According to HSE06, an Y–Y defect pair (Y_Zr–Y_Zr) in ordered Hf0.5Zr0.5O2 in Pc (chemically ordered alloy) has a total magnetic moment in charge state 0 of 0 μ_B and a total magnetic moment in charge state -2 of 0 μ_B.

According to HSE06, a Ti–La defect pair (Ti_Al–La_Al) in sapphire (alumina) has a total magnetic moment in charge state +2 of 1 μ_B, a total magnetic moment in charge state +1 of 0 μ_B, a total magnetic moment in charge state 0 of 1 μ_B, a total magnetic moment in charge state -1 of 2 μ_B and a total magnetic moment in charge state -2 of 3 μ_B.

According to HSE06, Sb on Si's site next to Se on Si's site in diamond cubic Si in Fd-3m has a total magnetic moment in charge state +2 of 1 μ_B, a total magnetic moment in charge state +1 of 0 μ_B and a total magnetic moment in charge state 0 of 1 μ_B.

According to HSE06, Sc on Hf's site next to interstitial Cu in monoclinic HfO2 in P21/c has a total magnetic moment in charge state +2 of 0 μ_B, a total magnetic moment in charge state +1 of 1 μ_B, a total magnetic moment in charge state 0 of 0 μ_B and a total magnetic moment in charge state -2 of 0 μ_B.

According to HSE06, a Zr–Si defect pair (Zr_Al–Si_Al) in wurtzite aluminum nitride in P63mc has a total magnetic moment in charge state +2 of 0 μ_B, a total magnetic moment in charge state +1 of 1 μ_B and a total magnetic moment in charge state 0 of 2 μ_B.

According to HSE06, a vacancy–F defect pair (V_La–F_O) in hexagonal lanthanum oxide in P-3m1 (remark: F_O–v_La can rearrange into a lower defect) has a total magnetic moment in charge state -2 of 0 μ_B, a total magnetic moment in charge state -3 of 1 μ_B and a total magnetic moment in charge state -4 of 0 μ_B.

According to HSE06, a F–C defect pair (F_O–C_Si) in quartz (silica) in P3221 has a total magnetic moment in charge state +1 of 0 μ_B, a total magnetic moment in charge state 0 of 1 μ_B and a total magnetic moment in charge state -1 of 0 μ_B.

According to HSE06, a Mg–Ca defect pair (Mg_Ga–Ca_Ga) in beta-gallium oxide (remark: the host may rearrange around Ca_Ga–Mg_Ga(+1)) has a total magnetic moment in charge state +1 of 1 μ_B.